Simulation summary

Ge on Ga's site near the interface of SiO2 on the polar faces of GaN, 3.2 Å into the GaN from interface 1, the Ga face, (0001), of GaN against SiO2 by HSE06 hybrid DFT (remark: one site in one model; shallow levels aren't counted) → most stable defect charge state with the Fermi energy at the valence-band maximum of GaN 1 e, stable defect charge state at E_F = E_C of GaN 0.00 e